When gaseous TaCl3(OEt)⁺ (singlet, cation of: trichloro(ethoxo)tantalum) is calculated with ωB97X-D3(BJ), the Ta–Cl distance (center to ligand) is 2.225 Å, the r(Ta-O) is 1.779 Å, the angle between two Ta–Cl bonds is 110 degrees, the smallest Cl–Ta–O valence angle is 108 degrees and the widest angle at tantalum between Ta–Cl and Ta–O bonds is 109 degrees.

When an excess fluorine atom in a-Mo2C (in one cell, at the most stable site, with nearby atoms Mo 2.15, Mo 2.16, Mo 2.37 Å away) is calculated with DFT (r2SCAN) (remark: a most stable site has a host atom moved to another place, and a lower one may have been missed; a learned potential made the glass), the lowest of the three F vibrational frequencies with host atoms fixed is 204 cm^-1, the vibrational wavenumber of F in the frozen host (intermediate of three modes) is 279 cm^-1 and the frequency of the highest of three localized F vibrations with the host held fixed is 427 cm^-1.

When a Ga dangling bond (backed by two Sb and one O) near the interface of Al2O3 on Ga-terminated GaSb(001) (0.2 Å into the GaSb from interface 1, the upper cation-terminated (001) face of GaSb against Al2O3, total charge 0, reaction: Ga• + H2 → Ga-H + H) is calculated with hybrid DFT (HSE06) (remark: one path at one site in one model; the released atom ends up bonded, not free; not checked against measurements), the Ea (forward) is 1.34 eV.

When Au on B's site in h-BN (space group P63/mmc) (with the pure elements as reservoirs) is calculated with hybrid DFT (HSE06) (remark: not checked against measurements), the defect formation enthalpy with the Fermi energy at midgap is 10.53 eV, the equilibrium charge state for a mid-gap Fermi level is 0.00 e, the charge-state +1 formation energy (EF at the VB maximum) is 9.70 eV, the charge-state 0 formation energy (EF at the VB maximum) is 10.53 eV, the charge-state -1 formation energy (EF at the VB maximum) is 13.47 eV and the charge-state -2 formation energy (EF at the VB maximum) is 17.10 eV.

When the gas-phase dissociation SiCl3(NEtMe) → SiCl3 + NEtMe is calculated with PBE0-D3(BJ)//ωB97X-D3(BJ) (remark: not checked against measurements), the energy required to break the bond at T = 0 K is 3.93 eV.

We ran DD-r²SCAN on migration of the N_{Si}–V_{Si} pair in 4H-carborundum (space group P6_3mc, #186) (path: the lowest for long-range travel within one plane, charge -2) (remark: the supercell may bias an open shell's anisotropy; not checked against measurements) and found that its lowest principal value of the migration dipole tensor, P_saddle − ⟨P_ground⟩ with the ground state averaged over its orientations (positive when it dilates the lattice) is -10.3 eV, its second-largest eigenvalue of the migration dipole tensor P_sad − ⟨Pgs⟩, ground state averaged over its orientations, positive sign for dilation is 12.4 eV and its maximum eigenvalue of the elastic dipole difference P_saddle − ⟨Pgs⟩, with ⟨ ⟩ the average over orientations (positive = expansive) is 31.8 eV.

When gaseous Ga(allyl)Me (name: (allyl)(methyl)gallium) is calculated with r²SCAN-D4//ωB97X-D3(BJ) (remark: not checked against measurements), the VIE is 6.91 eV, the adiabatic IE is 6.03 eV, the vertical electron affinity (VEA) is 0.81 eV, the electron affinity E(optimized neutral) − E(optimized anion) is 1.25 eV and the vertical detachment energy of the anion is 1.52 eV.

We ran DFT (r2SCAN) on a Zn atom (neighbours O at 1.82, 1.91 and 1.98 Å; nearest metal Ga at 2.78 Å; 2.32 Å from the defect) at an O vacancy (charge +2; the missing O was bonded to 1 In, 1 Ga and 1 Zn; nearest metals Ga at 2.2 Å, In at 2.3 Å, Zn at 2.3 Å, Zn at 2.7 Å and Zn at 3.2 Å) in amorphous InGaZnO4 quenched at 3 K/ps (remark: such values missed their lab check; a learned potential made the glass) and found that its ⁶⁷Zn quadrupole coupling C_Q (eQV_zz/h) is 50.4 MHz and its EFG asymmetry parameter η is 0.62.

We ran r²SCAN+rVV10 on the removal of one surface atom as HfCl4(g) on m-HfO2(-111), clean before modification, with 6.9 O nm⁻² converted to 2 Cl each (1.31 nm² cell) (remark: not checked against measurements; a rebuilt layer, which a real surface needn't reach; an upper bound) and found that its removal energy of the most easily removed site found, with surface species providing any ligands is 0.97 eV.

We ran DFT (r2SCAN) on P incorporated on the Si sublattice complexed with the O self-interstitial in quartz (silicon(IV) oxide) (space group P3_221, #154) (charge +1, atom: P with 4 O at 1.52 to 1.58 Å, part of the defect) and found that its P Bader charge q (ground state) is 3.78 e.

We ran HSE06 ΔSCF on r²SCAN+rVV10 geometries on a surface O atom (bonded to H and 2 Al, and to Zr of the adsorbate; donating an H bond to O; 1.3 Å below the adsorbate-free surface's top heavy atom) beside intact adsorbed ZrCl4 on a-Al2O3 with OH coverage of 7.2 nm⁻² (coverage 0.90 per nm²) (remark: its lab check passed, but had no case like this; one small patch, and a learned potential made the glass; the surface is metastable, as it has a lower form; a bond of the surface opens) and found that its binding energy Eb of the oxygen 1s level with respect to the vacuum level of the surface without adsorbates (calibrated to one measured line) is 537.31 eV and its O 1s BE shift from the substrate signal is 1.32 eV.

We ran r²SCAN+rVV10 on a freestanding (211)-oriented antipolar Pbca Hf0.5Zr0.5O2 thin film with a thickness of 4 cation layers (indexed on a 10.0 × 5.2 × 5.1 Å cell, Hf and Zr in alternate planes, bare) (remark: not checked against measurements; the k-mesh can miss a band edge) and found that its ionization potential (IP) at the face with the higher vacuum level is 7.08 eV, its ionisation energy on the lower-vacuum-level side is 7.05 eV, its electron affinity (EA) at the higher-vacuum-level face is 2.98 eV, its EEA on the low-vacuum-level side of the slab is 2.95 eV and its calculated bandgap (counting any surface states) is 4.10 eV.

When the dissociation of adsorbed MoOCl into adsorbed MoO and Cl on Mo(111) is calculated with optB88-vdW//rev-vdW-DF2 (remark: this method puts whole depositions too far uphill), the energy of reaction with all species adsorbed separately is 0.07 eV.

When aqueous [RuOF4(H2O)] (octahedral, triplet) is calculated with ωB97M-V/SMD//B3LYP-D4 with 12 explicit outer waters (remark: spin-contaminated), the total intrinsic atomic orbital (IAO) charge on the outer waters is 0.31 e.

When the dissociation of adsorbed CH3CH2CH2C into adsorbed CH3CH2CHC and H on Ru(0001) is calculated with harmonic transition-state theory on r²SCAN+rVV10//rev-vdW-DF2 (remark: the same calculation in rev-vdW-DF2 missed its lab check on barriers), the log10 of the forward rate constant in s⁻¹ at 200 °C is 11.0, the log10 of the forward rate constant in s⁻¹ at 300 °C is 11.4, the log10 of the forward rate constant in s⁻¹ at 400 °C is 11.6 and the log₁₀(k_−1/s⁻¹), reverse step, per site with θ = 1 for each reacting adsorbate, T = 300 °C is 7.5.

We ran rev-vdW-DF2 on gaseous Al2(NEt2)2(tBu)2H2 (from the crystal with space group P21/c, 2 formula units per primitive cell, hypothetical packing copied from the Ga analogue) and found that its dipole moment magnitude is 0.00 D, its average aluminum–carbon bond length is 2.009 Å and its average aluminum–nitrogen bond length is 1.986 Å.

We ran ωB97M-V//ωB97X-D3(BJ) on gaseous MoCl3(PMe3)⁺ (cation of: trichloro(trimethylphosphine)molybdenum) and found that its ground state multiplicity M is 3.

We ran RPBE//rev-vdW-DF2 on RuCl on the Al-terminated (100) surface of RuAl precovered with 5.6 I/nm² (1.07 nm² cell) (remark: the same calculation in rev-vdW-DF2 missed its lab check on clean surfaces) and found that its formation energy relative to Ru(s), HCl(g) and H2(g) is 0.75 eV and its change in adsorbate binding energy from the clean surface (positive = weakened, negative = strengthened) is 1.42 eV.

We ran DFT (r2SCAN) on the non-polar Pbcn phase of Hf0.5Zr0.5O2 with 3.12% of the cations replaced by Te (stress-free, one quasi-random Zr16Hf15TeO64 cell) (remark: not checked against measurements) and found that its energy referenced to the polar Pca21 structure is 50.9 meV per formula unit.

When GaAs (F-43m) with C on 3.12% of the As sites (6.9×10²⁰ cm⁻³) (periodic array of neutral dopants, at the undoped r2SCAN lattice, no spin-orbit coupling) is calculated with LAK on r²SCAN geometries (remark: the same calculation in HSE06 missed its lab check), the calculated ΔEg on doping (host-like band edges) is -0.208 eV.

We ran ωB97M(2)//PBE0-D3(BJ) on the gas-phase reaction GeEt2 → GeEt + Et and found that its bond strength as the dissociation enthalpy at T = 298 K is 261.4 kJ mol⁻¹.

We ran r²SCAN ΔSCF on r²SCAN+rVV10 geometries on an N atom (bonded to 2 C, and to Si of the surface) of intact adsorbed pyridine on clean, dimerized Si0.5Ge0.5(100) with p(2x2) dimer buckling (coverage 0.82 per nm²) (remark: not checked against measurements; one random arrangement of the alloy; less sure, as electrons probably drifted into a level that the hole pulls down) and found that its core-level N 1s binding-energy shift (relative to N bonded to 2 C in gaseous pyridine) is 0.76 eV and its final-state (screening) part of the N 1s shift (relative to N bonded to 2 C in gaseous pyridine) is -2.74 eV.

When Hf-substituted Pd(111) (one host atom replaced in the top layer) is calculated with r²SCAN+rVV10 on rescaled rev-vdW-DF2 geometries (remark: the same calculation in rev-vdW-DF2 missed its lab check on pure metals), the E_sub (Hf replacing Pd, solid Hf and Pd as references) is -3.72 eV and the energy change on moving the impurity to this site from an equivalent site 4.5 Å below the surface is 0.64 eV.

We ran rev-vdW-DF2 on a 3-atom Cu cluster on bare β-Si3N4(0001) (lowest form found, unreacted with the surface) (remark: the same calculation in r2SCAN+rVV10 missed its lab check; the surface is metastable, as it has a lower form) and found that its per-atom dissociation energy of the supported cluster into isolated adatoms is 0.18 eV, its E_(N−1) + E1 − EN (adsorbed clusters and isolated adatom) is 0.17 eV, its E_f/atom, referenced to the bulk metal is 0.30 eV and its per-atom atomization energy of the supported cluster, to free atoms and the bare surface is 3.30 eV.

We ran DFT (r2SCAN) on an O atom (bonded to 1 In, 1 Ga and 2 Zn; 3.29 Å from the defect) at an O vacancy (charge +2; the missing O was bonded to 1 In, 1 Ga and 2 Zn; nearest metals In at 2.2 Å, Zn at 2.6 Å, Zn at 2.8 Å, Ga at 2.9 Å and Zn at 3.0 Å) in amorphous phase of In-Ga-Zn-O with 5:1:6 cation stoichiometry (remark: such values missed their lab check; a learned potential made the glass; the structure isn't a minimum in HSE06; the sign means little, as η is near 1) and found that its oxygen-17 quadrupolar coupling C_Q is 3.23 MHz and its EFG asymmetry parameter η is 0.91.

We ran r²SCAN+rVV10//rev-vdW-DF2 on cleavage of chlorine from surface-bound Al(CH3)2Cl2, with Al(CH3)2Cl and Cl both staying adsorbed, on Al3Ta(110) terminated by aluminum (remark: the same calculation in rev-vdW-DF2 missed its lab check; an earlier saddle may be higher) and found that its forward barrier Ea,fwd, referenced to the adsorbed reactant is 0.64 eV.

When the polar dissociation of an isolated CH3Br molecule to CH2Br⁺ and H⁻ by electron impact is calculated with B2GP-PLYP-D3(BJ)//ωB97X-D3(BJ) (remark: not checked against measurements), the thermochemical onset at 0 K is 12.25 eV.

When the gas-phase reaction FeCp(SiH3)(CO)2 → FeCp(CO)2 + SiH3 is calculated with r²SCAN-D4//PBE0-D3(BJ) (remark: not checked against measurements), the bond strength as the dissociation enthalpy at T = 298 K is 246.4 kJ mol⁻¹.

When the reaction [C4H11O3Si]* + Mo(CO)6 → [C4H11O3Si]Mo(CO)5* + CO at a full inhibitor layer of butyltrihydroxysilane (bound by Si(nBu)(OH)3 → SiC4H11O3* + ½ H2; 5.4 per nm²) on clean W(110) (1.48 nm² cell) is calculated with rev-vdW-DF2//r²SCAN+rVV10 (remark: not checked against measurements; from a constrained structure, not a true saddle), the apparent barrier (transition state vs. separated reactants) is 4.31 eV and the ΔE‡ (from the adsorbed state) is 4.66 eV.

We ran DFT (r2SCAN) on B substituting for Si at the Σ3 (112)[1-10] symmetric tilt grain boundary in fluorite CoSi2 (2.89 solute atoms per nm²) and found that its shortest boron-cobalt distance is 1.96 Å, its shortest boron-silicon distance is 2.32 Å, its boron solute charge by Bader partitioning is -0.25 e and its additional expansion perpendicular to the boundary plane vs. the clean boundary is -0.16 Å.

We ran r²SCAN+rVV10 on a Cl atom (in Cl3OW; bonded to W, and to Ni of the surface; one of 2 alike) of reacted WOCl4 (split into Cl3OW (on Ni and Si) and Cl (on Si)) on bare Pnma-NiSi(010) (shortest cell edge along b) (coverage 0.89 per nm²) (remark: the thin slab distorts; the surface is metastable, as it has a lower form; other products may be lower) and found that its chlorine–tungsten bond length is 2.42 Å, its Cl(adsorbate)-Ni(surface) bond distance is 2.32 Å and its Δz above the uppermost heavy atom of the adsorbate-free surface is 2.3 Å.

We ran ωB97X-D3(BJ) on gaseous SiCl(NCO)⁺ (doublet, cation of: chloro(isocyanato)silicon) and found that its stockholder (Hirshfeld) charge on Si is 0.76 e, its stockholder (Hirshfeld) charge on Cl is 0.13 e, its Hirshfeld charge on the isocyanato ligand is 0.11 e, its Hirshfeld spin population ρ_spin(Si) is 0.69, its Hirshfeld spin population ρ_spin(Cl) is 0.16 and its Hirshfeld spin population on the isocyanato ligand is 0.14.